Simulation summary

At the a mean-field microkinetic model on rev-vdW-DF2 (worse than guessing on published processes) level, AB-type thermal ALD of Ru on the Ru(0001) surface (A = Ru(CH2CHCH2)2(cod), B = H2O) (doses: 10 Pa for 2 s then 100 Pa for 10 s, with 5 s purges, cod: 1,5-cyclooctadiene) (remark: this model missed its lab check; the model has no sink for the precursor's carbon, so any that stays limits growth; no sign that the precursor is stable; rests on which adsorbates are assumed to crowd each other; the precursor may go on decomposing, so the real window may end far lower; the film may be impure) shows an atomic layer deposition window, upper temperature (scanned 50–400 °C) of 400 °C.

At the a mean-field microkinetic model on optB88-vdW//rev-vdW-DF2 (worse than guessing on published processes) level, thermal ALD of Rh on Rh(111) from Rh(hfac)(CO)2, then NH3 (doses: 10 Pa for 2 s then 100 Pa for 10 s, with 5 s purges, hfac: hexafluoroacetylacetonate) (remark: this model missed its lab check; the model has no sink for the precursor's carbon, so any that stays limits growth; no sign that the precursor is stable) shows an atomic layer deposition window, upper temperature (scanned 50–400 °C) of 400 °C.